Compound & Space group & Case & Method & Result \\
\hline
orthorhombic Al$_2$B$_2$P$_3$N & Fmm2, No. 42 & - & PET-OMat-S (machine-learned potential) & mean atomic volume 14 Å3/atom \\
orthorhombic CaCl$_2$(001) slab & Pnnm, No. 58 & 6.2-Å-thick slab & r2SCAN & mean distance to the closest neighbouring atom 2.642 Å; height difference between the highest and lowest nuclei in the film 4.210 Å; minimum nearest-neighbour distance 2.632 Å \\
Au2InGa2 & P63/mmc & neutral Au-on-In antisite, 30-atom cell & r2SCAN & DOS near E$_F$ (about ±0.4 eV) 0.327 states/eV per atom \\
orthorhombic Mo$_3$Ru$_5$ & Pmm2, No. 25 & (001) biaxial strain ε = +3% (a {10-10} plane of the underlying hexagonal structure) & optB86b-vdW & DOS near E$_F$ (about ±0.4 eV) 1.054 states/eV per atom \\